r2SCAN run on tetragonal ZrRh2IrB [P4/mmm, no. 123], 193Ir Mössbauer resonance finished: Ir isomer shift relative to Ir metal = -0.06 mm/s
r2SCAN run on tetragonal Mg4Pd5Sn [P4/mmm, no. 123] finished: interband contribution to ε2 at 0.5 eV = 71, interband contribution to ε2 at 0.75 eV = 34, interband contribution to ε2 at 1 eV = 19, interband contribution to ε2 at 1.25 eV = 11, interband contribution to ε2 at 1.5 eV = 7.5, interband contribution to ε2 at 2 eV = 6.6